Calculated properties

formula & symmetry & case & theory & remark & ¹⁷O principal hyperfine coupling constant (smallest in magnitude) [MHz] & oxygen-17 hyperfine interaction tensor eigenvalue with the middle absolute value [MHz] & ¹⁷O principal hyperfine coupling constant (largest in magnitude) [MHz] & core spin-polarisation contribution to A_iso(¹⁷O) [MHz] \\
\hline
monoclinic ZrO2 & P21/c & Al on Zr's site next to Cl on O's site, charge +1, spin 1/2, on the O site with 3 Zr at a mean 2.09 Å, about C1 symmetry, nucleus: O with 3 Zr at 2.06 to 2.15 Å, 2.73 Å from the atom with the most spin & HSE06 & this charge is never the stable one & 0.77 & 0.90 & -10.3 & 2.83 \\
ordered Hf0.5Zr0.5O2 & Pc & yttrium–hydrogen defect pair (Y_Zr–H_i), polar orthorhombic phase, Hf and Zr in alternate (001) planes, charge +1, spin 1/2, about C1 symmetry, nucleus: O with 2 Hf at 2.06 to 2.33 Å, 1 Zr at 2.20 Å and 1 O at 2.34 Å, 2.34 Å from the atom with the most spin & HSE06 & a lower, rearranged state exists & 9.62 & 10.7 & -151 & 46.4 \\
monoclinic hafnium dioxide & P21/c & barium–lithium defect pair (Ba_Hf–Li_i), charge 0, spin 1/2, about C1 symmetry, nucleus: O with 1 O at 2.06 Å and 3 Hf at 2.13 to 2.30 Å, with the most spin & HSE06 & this charge is never the stable one & 19.8 & 21.5 & -276 & 85.0 \\
θ-Al2O3 & C2/m & Mg on Al's site next to Mg on Al's site, charge 0, spin 1, on the Al site with 6 O at a mean 1.93 Å and the Al site with 6 O at a mean 1.93 Å, about Ci symmetry, nucleus: O with 3 Al at 1.76 to 1.89 Å, 2.95 Å from the atom with the most spin, mean of 2 alike & HSE06 & - & 0.11 & 0.12 & -7.73 & 2.06 \\